Calculated properties

thermal ALD of TiSi2 from Ti(CH3CH(CH3)O)4 with subsequent SiH3CH3 doses, on the (021) face (a < c < b) of C49-TiSi2 terminated by Si, doses: 10 Pa for 2 s then 100 Pa for 10 s, with 5 s purges | a mean-field microkinetic model on r²SCAN+rVV10//rev-vdW-DF2 (worse than guessing on published processes) (remark: this model missed its lab check; growth from the precursor alone may be false; the model has no sink for the precursor's carbon, so any that stays limits growth; no growth of TiSi2, with solid SiC favoured; that may be false, as this functional puts deposition too far uphill) | net Si growth per cycle (100 °C) 0.00 atoms/nm² | net Ti growth per cycle (100 °C) 0.00 atoms/nm²